Computed values

crystal & symmetry & system & method & remark & result \\
\hline
cubic Y2O3 & Ia-3 & Zr on Y's site next to a vacancy of Y, charge -2, on the Y site with 6 O at 2.28 Å and the Y site with 6 O at 2.25 to 2.33 Å & r2SCAN & - & Bader charge of O (one atom 1.5 Å from the defect's centre) -1.39 e; Bader charge of O (one atom 1.6 Å from the defect's centre) -1.37 e; Bader charge of O (one atom 2.9 Å from the defect's centre) -1.44 e; Bader charge of O (mean over 2 atoms 3.0 Å from the defect's centre) -1.44 e; Bader charge of Y (mean over 2 atoms 3.0 Å from the defect's centre) 2.20 e; Bader charge of O (mean over 2 atoms 3.3 Å from the defect's centre) -1.44 e \\
hydroxylated monoclinic HfO2(-111) surface (2.3 terminal OH/nm², 2.3 bridging OH/nm²) & - & O atom (bonded to C; O-C 1.14 Å; one of 2 alike) of intact adsorbed Cr(CO)6, adsorption density 0.76 nm⁻² & r²SCAN on r²SCAN+rVV10 geometries & a bond of the surface opens & Bader charge of O (ground state) -1.14 e \\